Simulation summary

## Sr2HfMnO6 (P4/mmm), started as Pmmm
AM05 results
remark: doubtful
density of states within about 0.2 eV of the Fermi level: 0.198 states/eV per atom
spin polarisation near the Fermi level: 95.53 %